Simulation summary

At the DD-r2SCAN level, a complex of interstitial H and a Zn-site vacancy in zinc monoxide (ZnO) (net spin moment: 2 μB for charge +1, 1 μB for charge 0) shows a mass-weighted atomic displacement between the relaxed +1 and 0 charge states of 3.12 amu^½ Å and a maximum ionic displacement between the +1 and 0 charge states of 0.22 Å.
At the PBEsol on rescaled r2SCAN geometries level, an unsupported Ø 0.77 nm nanowire with [110] axial orientation, made of Ru2Al3 (space group I4/mmm) (modeled as a periodic Al9Ru6 cell of 15 atoms) (remark: this method missed its lab check on elements' work functions) shows a WF of 4.23 eV.